DFT results

Task: estimate the PW91 result for AuIn3 (space group C2/m) (-2.25% biaxial strain in the (001) plane) (remark: doubtful).
Answer: mean carrier speed at the Fermi energy 9.779 10⁵ m/s and strain energy 3.289 meV per atom

Q: What does PBE give for hcp zinc (+2% [0001] uniaxial strain) (remark: doubtful)?
A: The mean carrier speed at the Fermi energy is 14.51 10⁵ m/s.

Task: estimate the LDA result for ZrN (space group P63/mmc) (remark: doubtful).
Answer: mean carrier speed at the Fermi energy 4.821 10⁵ m/s

When Ni3Fe (Cu3Au type, Pm-3m) is measured, the ordered moment is 2.97 μB (for Fe, ordered, neutron diffraction).
Task: estimate the r2SCAN+rVV10 result for Ni₃Fe (space group Fm3̄m, No. 225).
Answer: mean carrier speed at the Fermi energy 2.427 10⁵ m/s and max. atomic spin moment ms 3.148 μ_B

Task: estimate the WC result for AgTe₂Se (space group I4/mmm, No. 139).
Answer: mean carrier speed at the Fermi energy 7.619 10⁵ m/s

Q: What does PBE+D3(BJ) give for Ag₂Hg (space group P6/mmm, No. 191) (remark: doubtful)?
A: The mean carrier speed at the Fermi energy is 10.80 10⁵ m/s.

Task: estimate the r2SCAN+rVV10 result for 1T-GeSe2 (space group P-3m1) (on the lattice of SnSe2).
Answer: mean carrier speed at the Fermi energy 3.258 10⁵ m/s

Task: estimate the PW91 result for L10 NiCu (space group P4/mmm, No. 123).
Answer: mean carrier speed at the Fermi energy 2.792 10⁵ m/s